Calculated properties

Calculations on IrO2(101)/PdSe(110) with r2SCAN+rVV10 yield a minimum atom–atom distance between film and substrate of 2.45 Å and an interface dipole potential of -0.02 eV.
Calculations on Fm-3m Pt(100) on Pnnm In4Te3(010) with r2SCAN+rVV10 yield a minimum atom–atom distance between film and substrate of 2.54 Å and an interface dipole potential of 1.53 eV.